Task: estimate the DFT-PBEsol result for a P substitutional on N (next to 3 Al and 1 Sc) in AlGaN3Sc (P6_3mc) (1 out of 18).
Answer: substitution energy 1.74 eV

Q: What does DFT-HSE06 give for Al3As4Ga3P2 (Pmm2)?
A: The computed widest gap near the Fermi level is 2.023 eV and the computed gap between filled and empty levels is 2.023 eV.

Task: estimate the PBEsol+U result for a neutral Sc-on-Cr antisite in RbScCr2O8 (C2/m) (36-atom cell).
Answer: net spin moment of the cell 1 μB and largest spin moment on one atom 0.476 μB

Task: estimate the DFT-HSE06 result for the (110) surface of V3Rh7 (C2/m) (14.5 Å film).
Answer: density of states within about 0.2 eV of the Fermi level 0.557 states/eV per atom

Task: estimate the r2SCAN+SOC result for a neutral Se interstitial in La2AsSe (P4/mmm) (32-atom cell, from the pure elements) (remark: doubtful: it includes the strain energy of another functional's geometry).
Answer: formation energy 0.88 eV

Task: estimate the DFT-PBEsol result for AlB17Nb9 (C2/m) (close dopant pair).
Answer: density of states within about 0.4 eV of the Fermi level 0.340 states/eV per atom and interaction energy of the pair (negative for attraction) 0.331 eV

Task: estimate the DFT-PBEsol result for a neutral Ge vacancy (4-fold site) in AlGe3La2Rh4 (P-4m2) (30-site supercell).
Answer: density of states within about 0.4 eV of the Fermi level 0.522 states/eV per atom

Task: estimate the DFT-HSE06 result for the (001) surface of PdAuBi4 (P21/c) (10.2 Å film) (remark: doubtful: it includes the strain energy of another functional's geometry).
Answer: surface energy 0.29 J/m2